Simulation summary

r²SCAN+rVV10 run on AlB2-type YSi2(10-11)/rhombohedral BiFeO3(11-20) stack finished: shortest distance across = 1.65 Å, interface dipole = -0.390 eV
r²SCAN+rVV10 run on 2D heterostructure PdSe2/InSe finished: binding energy = 13.0 meV/Å², spacing = 3.32 Å, interface dipole = 0.0416 eV
r²SCAN+rVV10 with HSE06 band edges run on 1L GaS contacted by ZrN(100) (remark: the sheet didn't stay whole; this method failed a lab check: a barrier's change between two contacts, against spectra) finished: electron barrier = 0.576 eV, hole barrier = 2.70 eV
HSE06+SOC run on Mg0.625Cd0.375Te–Cd0.375Mg0.625S0.375Te0.625 heterointerface on a (001) CdSe0.625Te0.375 substrate finished: electron barrier from the first layer into the second = -0.401 eV, hole barrier from the first layer into the second = 0.273 eV, theoretical first layer's gap = 2.25 eV, theoretical second layer's gap = 2.12 eV
r²SCAN+rVV10 run on P-1 In4Sn3O12(01-1) on Cmcm CaPtO3(011) finished: work of separation = 2.11 J/m², shortest distance across = 1.96 Å, interface dipole = -0.557 eV
r²SCAN+rVV10 with HSE06 band edges run on P63/mmc C(0001) on Pmc21 AlInN2(010) [wurtzite (10-10)] (remark: this method failed a lab check: a barrier's change between two metals on one substrate) finished: electron barrier = 1.41 eV, hole barrier = 1.11 eV
r²SCAN+rVV10 run on 1L ZrS2 contacted by Zn(10-10) finished: change of vacuum level on adding the sheet = 0.861 eV
r²SCAN+rVV10 run on TaN(10-10) [P-62m]/tetragonal Ba2CaWO6(101) stack (remark: this method failed a lab check: work of separation) finished: work of separation = 2.85 J/m²
r²SCAN+rVV10 run on cubic TiIr3(111)/monoclinic MoO2(10-1) stack, coincidence cell 2 finished: work of separation = 2.87 J/m², shortest distance across = 1.87 Å, contact potential = 0.177 eV
r²SCAN+rVV10 run on cubic Ca3BiN(110)/orthorhombic BaB2Se6(001) stack finished: work of separation = 0.801 J/m², shortest distance across = 2.70 Å, interface dipole = -2.88 eV
r²SCAN+rVV10 with HSE06 band edges run on cubic SrO(100) deposited on cubic AlAs(100) finished: valence offset (film less substrate) = -2.69 eV, conduction offset (film less substrate) = 0.106 eV
r²SCAN+rVV10 run on I4/mmm In(110) on Pm-3m Rb3AuO(110) finished: shortest distance across = 2.04 Å, interface dipole = 2.96 eV
DFT (r2SCAN) run on Hf2SnC MAX phase (space group P63/mmc, hexagonal), partner: MgO(001) finished: work of adhesion to MgO(001) by r2SCAN = 0.89 J/m²
r²SCAN+rVV10 run on Pm-3m RuAl(100) on R-3m NaInS2(10-14) (remark: this method failed a lab check: work of separation) finished: work of separation = 2.51 J/m²
r²SCAN+rVV10 run on I4/mmm La2O2Te(102) on F-43m GaAs(100), fit 4 finished: work of separation = 0.640 J/m², shortest distance across = 1.90 Å, interface dipole = -1.75 eV
r²SCAN+rVV10 with HSE06 band edges run on cubic SnTe(110) deposited on α-SrTa2O6(001) finished: valence offset (film less substrate) = 4.28 eV, conduction offset (film less substrate) = -0.273 eV